{"compound": "rhombohedral Li6Si", "space_group": "R-3m", "method": "DFT-LDA", "E_f [eV/atom]": -0.19}
{"compound": "arsenopyrite-type IrN2", "system": "-1.5% (100) biaxial strain", "method": "DFT (PBEsol)", "theoretical bandgap energy [eV]": 0.39}
{"compound": "orthorhombic Ti3VSiC2", "space_group": "Cmcm", "system": "keeping the HfTi3SiC2 lattice", "method": "HSE06 hybrid DFT", "theoretical bandgap energy [eV]": 0.00}
{"compound": "hexagonal Mo2Ru3Ni3", "space_group": "P-6m2", "method": "PET-OMat-S (machine-learned potential)", "remark": "without LO-TO splitting", "highest phonon wavenumber at q = 0 (without LO–TO splitting) [cm^-1]": 271}